triclinic Ir6NiRh4Ru (P-1)
functional: HSE06
density of states within about 0.4 eV of the Fermi level: 0.814 states/eV per atom